DFT results

Crystal, Space group, Functional, Sizes of the largest moments within atomic spheres (Fe) [μB], Sizes of the largest moments within atomic spheres (Br) [μB]
Br8Fe2LiTl, C2/m, HSE06, 3.92, 0.14